| compound | space group | method | volume [Å³/atom] |
|---|---|---|---|
| AuPt | P4/mmm | SevenNet-l3i5 (machine-learned potential) | 16.7 |
| ordered SrHf0.5Zr0.5O3 | P4/mmm | PET-MAD-S 1.6 (machine-learned potential) | 14.1 |
| B4PN3 | P-43m | DFT (PBEsol) | 7.3 |
| LiAlPI | R3m | DFT-LDA | 24.7 |